DFT results

- surface dissociation step Ti(NH₃)Br₃* + * → Ti(NH₃)Br₂* + Br* on N/Ti-terminated TiN(100): optB88-vdW//rev-vdW-DF2 (remark: this method puts whole depositions too far uphill) reaction energy for separately adsorbed reactants and products 0.67 eV
- the gas-phase ion-pair formation e⁻ + MeSO3H → SO2(OH)⁻ + CH3⁺ + e⁻, parent molecule: methanesulfonic acid: ωB97M-V//ωB97X-D3(BJ) (remark: not checked against measurements) Eth (thermochemical, 0 K) 9.76 eV